Relaxed structures from a DFT study of Zn on Ga's site at the Ga core of the 30° Shockley partial in GaSb (F-43m)

They can include metastable forms and reference structures, such as a clean host or a free molecule. Learned potentials proposed many of the starting structures, and made any amorphous part.

The defect in the dipole's cell (Ga287Sb288Zn, charge -1), relaxed in r2SCAN:
576
Lattice="23.1983 -21.2788 1.0439 21.9976 21.2788 -0.9209 0 0 17.3492" pbc="T T T"
Sb 13.517 10.185 -0.387
Ga 31.076 11.065 -0.311
Sb 18.608 6.639 -0.196
Sb 26.135 6.619 -0.161
Ga 21.12 7.511 -0.161
Ga 28.632 7.497 -0.217
Sb 21.089 10.167 -0.176
Sb 28.595 10.151 -0.225
Ga 23.596 11.045 -0.17
Ga 16.044 11.058 -0.249
Sb 16.069 13.721 -0.22
Ga 26.094 14.587 -0.163
Sb 23.712 3.082 -0.076
Ga 18.675 3.985 -0.125
Ga 26.209 3.965 -0.1
Sb 23.594 13.702 -0.133
Ga 18.593 14.598 -0.145
Sb 26.121 17.244 -0.085
Sb 18.657 17.255 -0.055
Ga 21.179 18.154 -0.027
Sb 14.019 -0.48 0.149
Ga 23.828 0.429 0.055
Ga 16.462 0.452 0.059
Ga 14.036 -3.143 0.304
Ga 29.061 -3.095 0.266
Sb 31.692 -7.499 0.435
Sb 34.238 -3.869 0.44
Ga 11.61 -6.828 0.501
Ga 34.211 -6.55 0.534
Sb 11.628 -4.213 0.509
Sb 9.078 -7.581 0.641
Ga 6.608 -3.129 0.773
Ga 36.798 -3.015 0.916
Sb 6.651 -0.45 0.934
Ga 4.215 0.482 1.046
Sb 44.598 -0.458 1.181
Ga 42.119 0.44 1.249
Sb 4.566 3.123 1.304
Sb 36.924 -0.387 1.369
Ga 7.121 3.992 1.374
Sb 7.179 6.654 1.478
Ga 37.298 4.062 1.616
Sb 37.359 6.699 1.655
Ga 9.716 7.506 1.691
Sb 12.361 3.048 1.831
Sb 34.844 3.186 1.821
Ga 32.367 7.56 1.803
Sb 32.341 10.201 1.828
Ga 12.256 11.107 1.753
Ga 14.868 3.98 1.949
Sb 14.813 6.639 1.863
Sb 29.894 6.624 1.94
Sb 17.312 10.179 1.935
Sb 10.369 -0.673 2.005
Ga 29.965 3.964 2.01
Sb 22.378 6.623 2.017
Ga 17.332 7.52 1.957
Ga 24.882 7.5 2.008
Sb 24.845 10.155 1.995
Ga 27.345 11.034 1.952
Ga 19.829 11.054 1.99
Sb 19.84 13.712 2.028
Sb 27.333 13.686 1.985
Ga 22.351 14.596 2.047
Sb 19.945 3.092 2.068
Sb 27.472 3.083 2.07
Ga 22.448 3.969 2.08
Sb 22.402 17.253 2.135
Ga 24.908 18.152 2.112
Sb 25.131 -0.455 2.214
Sb 32.547 -0.434 2.151
Ga 20.097 0.443 2.243
Ga 27.626 0.428 2.174
Ga 22.759 -17.27 2.347
Sb 17.609 -0.448 2.289
Ga 12.736 0.441 2.262
Sb 20.258 -18.17 2.381
Sb 22.828 -14.614 2.428
Ga 25.338 -13.728 2.44
Ga 22.828 -6.64 2.439
Sb 22.769 -3.986 2.37
Ga 17.753 -3.102 2.395
Ga 25.272 -3.106 2.375
Ga 17.847 -13.705 2.493
Sb 17.854 -11.056 2.52
Sb 25.364 -11.07 2.472
Ga 20.35 -10.175 2.472
Ga 27.878 -10.189 2.519
Sb 20.328 -7.522 2.455
Sb 27.871 -7.533 2.492
Ga 15.313 -6.662 2.536
Sb 15.272 -4.007 2.482
Sb 30.347 -3.987 2.475
Ga 32.847 -3.04 2.522
Ga 30.384 -6.64 2.575
Ga 10.337 -3.262 2.615
Zn 34.815 0.691 2.561
Sb 32.941 -11.093 2.685
Ga 12.849 -10.223 2.661
Sb 12.834 -7.58 2.694
Sb 35.475 -7.494 2.74
Ga 7.826 -6.714 2.827
Sb 7.842 -4.07 2.887
Ga 38.009 -6.645 2.982
Ga 8.113 0.456 2.993
Sb 38.061 -3.988 3.067
Ga 40.608 -3.122 3.166
Sb 3.052 -0.458 3.219
Ga 0.578 0.454 3.285
Sb 40.877 -0.469 3.4
Ga 38.396 0.378 3.481
Sb 8.433 3.072 3.528
Sb 38.525 3.077 3.723
Ga 36.109 7.554 3.844
Ga 10.999 3.889 3.922
Sb 10.995 6.58 3.893
Ga 33.655 4.153 3.977
Sb 33.591 6.765 3.982
Ga 13.516 7.507 4.005
Sb 13.517 10.185 3.95
Ga 31.095 11.053 4.022
Sb 18.601 6.631 4.142
Ga 28.643 7.51 4.113
Sb 28.601 10.163 4.11
Ga 16.041 11.066 4.091
Sb 16.059 13.731 4.123
Sb 16.152 3.093 4.161
Sb 31.228 3.077 4.16
Ga 18.668 3.975 4.216
Ga 26.213 3.964 4.232
Sb 26.147 6.62 4.173
Ga 21.114 7.508 4.177
Sb 21.089 10.165 4.16
Ga 23.597 11.047 4.167
Sb 23.605 13.706 4.202
Ga 18.583 14.6 4.2
Ga 26.109 14.593 4.172
Sb 26.158 17.254 4.248
Ga 31.294 0.388 4.321
Sb 23.718 3.086 4.259
Sb 18.639 17.257 4.293
Ga 21.157 18.153 4.317
Sb 28.812 -0.455 4.398
Sb 21.393 -0.45 4.397
Ga 16.293 0.448 4.427
Ga 23.88 0.434 4.375
Sb 23.997 -18.161 4.509
Ga 26.517 -17.261 4.525
Ga 21.509 -3.102 4.529
Sb 13.792 -0.475 4.544
Ga 19.004 -17.28 4.568
Sb 19.078 -14.62 4.641
Sb 26.592 -14.604 4.613
Ga 21.576 -13.728 4.606
Sb 21.595 -11.069 4.638
Ga 24.1 -10.185 4.636
Sb 24.085 -7.529 4.618
Ga 26.595 -6.65 4.645
Ga 19.074 -6.644 4.626
Sb 19.017 -3.991 4.561
Sb 26.542 -3.996 4.567
Ga 14.009 -3.124 4.645
Ga 29.05 -3.099 4.606
Ga 29.116 -13.722 4.679
Sb 29.154 -11.059 4.702
Ga 16.602 -10.183 4.7
Sb 16.581 -7.533 4.69
Sb 14.118 -11.09 4.795
Ga 31.68 -10.172 4.825
Sb 31.696 -7.498 4.768
Ga 11.547 -6.653 4.848
Sb 34.24 -3.867 4.761
Ga 34.216 -6.548 4.868
Sb 11.523 -3.981 4.861
Sb 9.072 -7.577 4.978
Ga 34.866 0.69 5.039
Ga 6.669 -3.142 5.103
Ga 36.815 -3.058 5.238
Sb 6.918 -0.475 5.21
Ga 4.418 0.454 5.336
Sb 44.511 -0.458 5.552
Ga 42.03 0.444 5.629
Sb 4.595 3.112 5.63
Sb 37.158 -0.445 5.685
Ga 7.136 3.984 5.692
Sb 7.191 6.649 5.802
Ga 37.328 4.043 5.913
Sb 37.36 6.685 5.989
Ga 9.723 7.505 6.022
Sb 34.87 3.164 6.082
Ga 12.256 11.109 6.09
Sb 12.322 3.029 6.188
Sb 14.8 6.623 6.205
Ga 32.359 7.57 6.181
Sb 32.339 10.207 6.187
Ga 14.848 3.956 6.294
Ga 29.954 3.973 6.3
Sb 29.886 6.631 6.278
Ga 17.323 7.509 6.294
Ga 24.884 7.499 6.339
Sb 17.31 10.17 6.268
Sb 24.845 10.153 6.331
Ga 19.828 11.047 6.326
Ga 27.344 11.029 6.29
Sb 27.327 13.68 6.329
Sb 32.768 -0.366 6.437
Sb 19.951 3.092 6.403
Sb 27.465 3.084 6.409
Ga 22.453 3.97 6.416
Sb 22.381 6.623 6.351
Sb 19.846 13.706 6.36
Ga 22.357 14.594 6.378
Ga 24.919 18.157 6.435
Ga 20.124 0.443 6.539
Sb 22.413 17.252 6.459
Sb 17.643 -0.454 6.559
Sb 25.095 -0.458 6.58
Ga 27.575 0.429 6.552
Sb 20.243 -18.167 6.721
Ga 22.749 -17.267 6.689
Sb 22.765 -3.989 6.714
Ga 17.756 -3.106 6.719
Ga 25.267 -3.109 6.715
Sb 22.823 -14.611 6.768
Ga 17.848 -13.711 6.824
Ga 25.332 -13.718 6.78
Sb 25.366 -11.06 6.809
Ga 20.347 -10.178 6.812
Sb 20.324 -7.524 6.799
Sb 27.884 -7.517 6.828
Ga 22.824 -6.643 6.781
Sb 15.275 -4.011 6.801
Sb 30.376 -3.956 6.806
Ga 32.888 -2.997 6.848
Ga 12.569 0.424 6.762
Sb 17.851 -11.06 6.86
Ga 27.883 -10.177 6.858
Ga 15.319 -6.665 6.861
Ga 30.403 -6.618 6.907
Sb 32.943 -11.094 7.02
Ga 12.849 -10.227 6.962
Sb 12.838 -7.585 6.958
Sb 35.471 -7.492 7.078
Ga 10.307 -3.258 7.14
Ga 7.82 -6.725 7.171
Ga 38.001 -6.638 7.332
Sb 7.818 -4.085 7.26
Sb 38.043 -3.975 7.43
Ga 40.588 -3.112 7.516
Sb 3.11 -0.451 7.479
Ga 7.941 0.482 7.498
Ga 0.633 0.455 7.56
Sb 10.292 -0.665 7.751
Sb 40.775 -0.451 7.797
Ga 38.281 0.47 7.923
Sb 8.394 3.094 7.885
Sb 38.508 3.133 8.079
Sb 10.985 6.586 8.234
Ga 36.107 7.557 8.177
Ga 10.978 3.9 8.272
Ga 33.651 4.005 8.287
Sb 33.622 6.663 8.308
Ga 13.51 7.508 8.343
Sb 13.517 10.185 8.286
Sb 28.594 10.151 8.449
Ga 16.045 11.058 8.425
Ga 31.076 11.064 8.362
Sb 16.171 3.089 8.496
Sb 31.182 3.114 8.487
Ga 18.675 3.985 8.549
Sb 18.608 6.638 8.477
Sb 26.134 6.619 8.513
Ga 21.12 7.511 8.513
Ga 28.631 7.498 8.453
Sb 21.089 10.166 8.498
Ga 23.597 11.045 8.504
Sb 16.071 13.722 8.452
Sb 23.595 13.702 8.541
Ga 18.595 14.598 8.53
Ga 26.095 14.587 8.51
Ga 31.403 0.466 8.557
Sb 23.712 3.082 8.599
Ga 26.209 3.965 8.57
Sb 26.123 17.243 8.589
Sb 18.661 17.255 8.616
Ga 21.183 18.154 8.647
Sb 21.337 -0.451 8.748
Sb 28.907 -0.446 8.697
Ga 23.828 0.429 8.729
Ga 16.461 0.452 8.732
Sb 24.01 -18.161 8.836
Ga 26.529 -17.262 8.849
Sb 14.019 -0.48 8.823
Ga 19.012 -17.274 8.914
Sb 26.599 -14.605 8.94
Ga 21.574 -13.726 8.946
Sb 19.001 -3.989 8.901
Sb 26.553 -3.986 8.903
Ga 21.495 -3.103 8.868
Ga 29.066 -3.095 8.938
Sb 19.075 -14.615 8.982
Ga 29.125 -13.732 9.009
Sb 21.599 -11.068 8.976
Sb 29.157 -11.065 9.036
Ga 16.59 -10.189 9.038
Ga 24.105 -10.181 8.975
Sb 16.564 -7.535 9.03
Sb 24.094 -7.525 8.955
Ga 19.058 -6.644 8.966
Ga 26.605 -6.642 8.981
Ga 14.036 -3.143 8.979
Sb 14.094 -11.07 9.132
Sb 31.692 -7.498 9.107
Sb 34.225 -3.872 9.105
Ga 31.68 -10.175 9.161
Ga 11.609 -6.828 9.176
Ga 34.211 -6.555 9.208
Sb 11.627 -4.214 9.183
Sb 9.078 -7.582 9.316
Ga 6.609 -3.129 9.446
Ga 36.773 -3.031 9.599
Sb 6.654 -0.45 9.607
Ga 4.218 0.482 9.719
Sb 44.607 -0.459 9.856
Ga 42.13 0.443 9.917
Sb 4.568 3.124 9.978
Ga 7.123 3.993 10.048
Sb 36.933 -0.386 10.073
Sb 7.18 6.654 10.152
Ga 37.316 4.045 10.292
Sb 37.351 6.686 10.33
Ga 9.717 7.506 10.366
Ga 12.257 11.104 10.427
Sb 12.361 3.048 10.505
Sb 34.829 3.218 10.501
Sb 14.813 6.638 10.537
Ga 32.363 7.564 10.474
Sb 32.34 10.204 10.503
Ga 14.868 3.979 10.623
Sb 29.89 6.63 10.615
Ga 17.333 7.518 10.63
Sb 17.314 10.176 10.607
Ga 27.344 11.034 10.626
Sb 10.369 -0.672 10.678
Sb 19.943 3.092 10.742
Sb 27.467 3.085 10.745
Ga 29.956 3.972 10.681
Sb 22.377 6.623 10.691
Ga 24.88 7.501 10.682
Sb 24.845 10.155 10.67
Ga 19.831 11.053 10.664
Sb 19.843 13.711 10.701
Sb 27.333 13.687 10.66
Ga 22.354 14.595 10.721
Sb 32.516 -0.434 10.817
Ga 27.622 0.43 10.849
Ga 22.447 3.97 10.754
Sb 22.406 17.252 10.808
Ga 24.912 18.151 10.786
Sb 25.128 -0.455 10.89
Ga 12.736 0.44 10.936
Ga 20.094 0.443 10.916
Ga 22.764 -17.267 11.021
Sb 22.768 -3.988 11.045
Ga 25.272 -3.106 11.05
Sb 17.607 -0.449 10.963
Sb 20.263 -18.169 11.054
Sb 22.831 -14.611 11.102
Ga 25.341 -13.724 11.114
Sb 25.367 -11.066 11.146
Ga 20.347 -10.179 11.147
Sb 20.326 -7.525 11.13
Ga 22.827 -6.642 11.114
Ga 17.752 -3.103 11.069
Ga 17.844 -13.714 11.167
Sb 17.85 -11.063 11.194
Ga 27.882 -10.184 11.193
Sb 27.877 -7.525 11.167
Ga 15.312 -6.663 11.21
Ga 30.393 -6.634 11.25
Sb 15.271 -4.008 11.156
Sb 30.354 -3.976 11.152
Ga 32.866 -3.049 11.206
Ga 12.849 -10.224 11.335
Ga 10.337 -3.262 11.289
Ga 34.811 0.705 11.345
Sb 32.942 -11.093 11.359
Sb 12.833 -7.581 11.368
Sb 35.478 -7.496 11.413
Ga 7.825 -6.712 11.501
Sb 7.842 -4.069 11.561
Ga 38.012 -6.649 11.654
Sb 38.066 -3.988 11.74
Ga 8.114 0.456 11.667
Ga 40.616 -3.125 11.839
Sb 3.06 -0.459 11.893
Ga 0.588 0.455 11.958
Sb 40.893 -0.471 12.07
Ga 38.421 0.389 12.171
Sb 8.434 3.072 12.203
Sb 38.538 3.082 12.407
Ga 36.111 7.552 12.522
Ga 11 3.889 12.597
Sb 10.996 6.579 12.568
Sb 13.518 10.183 12.625
Ga 33.632 4.165 12.668
Sb 33.588 6.775 12.656
Ga 13.517 7.505 12.679
Ga 31.092 11.058 12.695
Sb 16.152 3.092 12.836
Sb 31.211 3.088 12.839
Sb 18.601 6.631 12.817
Sb 26.144 6.622 12.847
Ga 28.64 7.512 12.789
Sb 21.089 10.165 12.835
Sb 28.599 10.165 12.785
Ga 23.598 11.047 12.842
Ga 16.043 11.062 12.763
Sb 16.063 13.726 12.793
Ga 26.11 14.593 12.847
Sb 23.715 3.086 12.933
Ga 18.668 3.975 12.891
Ga 26.209 3.966 12.908
Ga 21.114 7.508 12.852
Sb 23.606 13.706 12.877
Ga 18.587 14.597 12.873
Sb 26.159 17.254 12.924
Ga 23.873 0.434 13.048
Ga 31.283 0.405 13.003
Sb 18.644 17.254 12.967
Ga 21.162 18.152 12.99
Sb 21.388 -0.451 13.071
Sb 28.807 -0.454 13.073
Ga 16.292 0.447 13.102
Sb 24.001 -18.16 13.183
Ga 19.02 -17.277 13.243
Ga 26.521 -17.259 13.199
Sb 19.015 -3.993 13.235
Sb 26.544 -3.994 13.242
Ga 21.506 -3.103 13.203
Sb 13.791 -0.474 13.218
Sb 19.08 -14.618 13.317
Sb 26.595 -14.603 13.287
Ga 21.579 -13.727 13.28
Sb 21.596 -11.068 13.312
Ga 24.102 -10.183 13.311
Sb 24.087 -7.527 13.292
Ga 19.073 -6.646 13.3
Ga 26.598 -6.649 13.321
Ga 14.009 -3.124 13.32
Ga 29.053 -3.098 13.287
Ga 29.118 -13.721 13.354
Sb 29.156 -11.057 13.376
Ga 16.602 -10.185 13.374
Sb 16.58 -7.535 13.364
Sb 31.699 -7.496 13.444
Sb 34.248 -3.875 13.445
Sb 14.117 -11.091 13.469
Ga 31.682 -10.172 13.5
Ga 11.546 -6.651 13.521
Ga 34.222 -6.558 13.544
Sb 11.522 -3.98 13.536
Sb 9.071 -7.572 13.652
Ga 6.67 -3.141 13.778
Ga 36.821 -3.075 13.917
Sb 6.921 -0.475 13.885
Ga 34.902 0.701 13.861
Ga 4.421 0.454 14.012
Sb 44.521 -0.459 14.222
Ga 42.043 0.445 14.302
Sb 4.596 3.112 14.305
Sb 37.193 -0.46 14.365
Ga 7.137 3.984 14.367
Sb 7.191 6.649 14.477
Ga 37.345 4.048 14.598
Sb 37.361 6.689 14.668
Ga 9.723 7.505 14.696
Sb 34.871 3.201 14.764
Ga 12.257 11.106 14.764
Sb 12.322 3.029 14.863
Sb 14.8 6.622 14.88
Ga 32.353 7.579 14.857
Sb 17.31 10.17 14.943
Sb 32.337 10.215 14.858
Ga 14.848 3.956 14.969
Ga 29.949 3.974 14.995
Sb 22.38 6.624 15.026
Sb 29.884 6.632 14.953
Ga 17.323 7.509 14.969
Ga 24.883 7.499 15.016
Sb 24.844 10.153 15.006
Ga 19.828 11.047 15
Ga 27.343 11.03 14.967
Sb 19.846 13.705 15.035
Sb 27.327 13.681 15.005
Sb 32.749 -0.372 15.109
Sb 19.95 3.092 15.078
Sb 27.46 3.085 15.085
Ga 22.451 3.97 15.091
Ga 22.356 14.594 15.053
Sb 22.413 17.252 15.135
Ga 24.919 18.157 15.11
Sb 17.642 -0.453 15.233
Ga 20.122 0.443 15.214
Ga 27.566 0.43 15.229
Sb 25.087 -0.459 15.251
Sb 20.249 -18.167 15.398
Ga 22.754 -17.266 15.363
Sb 22.826 -14.609 15.443
Sb 22.763 -3.99 15.387
Ga 17.755 -3.106 15.393
Ga 25.264 -3.11 15.39
Ga 12.568 0.424 15.438
Ga 17.851 -13.71 15.501
Ga 25.335 -13.716 15.454
Sb 17.852 -11.059 15.535
Sb 25.368 -11.059 15.483
Ga 20.348 -10.178 15.487
Ga 27.885 -10.175 15.533
Sb 20.323 -7.525 15.473
Sb 27.887 -7.514 15.504
Ga 15.319 -6.665 15.535
Ga 22.824 -6.644 15.455
Sb 15.275 -4.011 15.476
Sb 30.381 -3.952 15.486
Ga 32.901 -3.009 15.536
Ga 12.848 -10.224 15.636
Sb 12.837 -7.583 15.632
Ga 30.407 -6.616 15.584
Sb 32.944 -11.095 15.695
Sb 35.473 -7.496 15.757
Ga 7.819 -6.724 15.847
Ga 10.307 -3.257 15.815
Sb 7.818 -4.084 15.936
Ga 38.006 -6.649 16.002
Sb 38.05 -3.992 16.106
Ga 40.592 -3.115 16.188
Sb 3.11 -0.451 16.154
Ga 0.632 0.455 16.237
Ga 7.94 0.482 16.174
Sb 10.291 -0.665 16.428
Sb 40.786 -0.454 16.459
Ga 38.3 0.464 16.627
Sb 8.394 3.094 16.56
Sb 38.512 3.132 16.765
Ga 10.977 3.901 16.947
Sb 10.985 6.586 16.91
Ga 36.107 7.565 16.856
Ga 33.657 4.018 17.004
Sb 33.621 6.673 16.975
Ga 13.51 7.508 17.018
Sb 16.171 3.09 17.172
Sb 31.191 3.103 17.166
Ga 31.405 0.451 17.275
Sb 21.337 -0.451 17.423
Sb 28.901 -0.447 17.362
Sb 24.009 -18.161 17.512
Ga 26.529 -17.263 17.524
Ga 21.495 -3.102 17.542
Ga 19.012 -17.273 17.588
Sb 26.598 -14.606 17.615
Ga 21.576 -13.725 17.62
Ga 24.104 -10.182 17.65
Sb 24.093 -7.525 17.629
Ga 19.059 -6.642 17.64
Sb 19.001 -3.988 17.575
Sb 26.551 -3.988 17.575
Sb 19.077 -14.614 17.658
Ga 29.124 -13.732 17.684
Sb 21.6 -11.068 17.65
Sb 29.156 -11.066 17.712
Ga 16.591 -10.185 17.713
Sb 16.565 -7.533 17.704
Ga 26.603 -6.643 17.655
Sb 14.095 -11.064 17.805
Ga 31.68 -10.175 17.835
